Simulation summary

crystal	symmetry	case	theory	energy of substitution [eV]
YAgIn5	P4/mmm	Cu-for-Ag substitution (Cu_Ag), sublattice concentration 1/4	r²SCAN	0.0